DFT results

crystal & space group & method & remark & result \\
\hline
spinel ZnNi₂O₄ & - & r²SCAN & - & largest atomic magnetic moment 0.96 μ_B; saturation magnetic polarisation Js 0.34 T; absolute value of the spin polarization at EF 100 %; E(lowest non-FM order) − E(FM) 6 meV per magnetic atom \\
CsYMnS₃ & Cmcm & r2SCAN+rVV10 & - & largest atomic magnetic moment 4.00 μ_B; saturation magnetic polarisation Js 0.00 T; E(lowest non-FM order) − E(FM) -84 meV per magnetic atom \\
Li₂Gd & Fd3̄m & PBE & - & largest atomic magnetic moment 7.29 μ_B; saturation magnetic polarisation Js 0.00 T; absolute value of the spin polarization at EF 0.0 %; E(lowest non-FM order) − E(FM) -66 meV per magnetic atom \\
EuMgAsF & P4/nmm & r²SCAN & the magnetic order is undecided & largest atomic magnetic moment 6.75 μ_B; saturation magnetic polarisation Js 1.01 T; absolute value of the spin polarization at EF 100 %; E(lowest non-FM order) − E(FM) 1 meV per magnetic atom \\